DFT results

At the LAK level, monoclinic Y7ScO12 (#6) (remark: doubtful) shows a hole eff. mass (directional harmonic avg.) of 1.538 mₑ. At the PET-MAD-S 1.6+D3(BJ) (machine-learned potential) level, the (010) surface of Hg2Zn3S4Se (Cm) (5.9 Å film) shows a γ_surf of 0.54 J m⁻². According to rev-vdW-DF2, a neutral La monovacancy (site 2 of 2) in trigonal La2AgIn3 (#156) (36-atom supercell) has an electronic DOS in a window of about ±0.4 eV centered on the Fermi energy of 0.586 states/eV per atom. At the DFT-PBEsol level, a Cd dopant on a Hg site in trigonal HgGeSe (#156) (1/9 substitution) shows a ΔE_sub of 0.09 eV.